Simulation summary

tetragonal Ga4PdIr3La2 (P-4m2) by r²SCAN -> heat of formation -0.83 eV per atom
hexagonal PdSrP (P-6m2) by r²SCAN -> heat of formation -1.12 eV per atom
tetragonal Ga3AgCa2Ge4 (P-4m2) by r²SCAN -> heat of formation -0.27 eV per atom
tetragonal CuRh9Fe2 (P4/mmm) by r²SCAN -> heat of formation -0.05 eV per atom
C13H11NO3S (P-1) by r²SCAN+rVV10 -> heat of formation -0.08 eV per atom
monoclinic Zn3Sr2F10 (C2/m) by r²SCAN -> heat of formation -3.21 eV per atom
Cs2NaCu2Cl6 (C2/m) by r²SCAN+rVV10 -> heat of formation -1.58 eV per atom
Sr2SI2 (R-3m) by r²SCAN+rVV10 -> heat of formation -2.12 eV per atom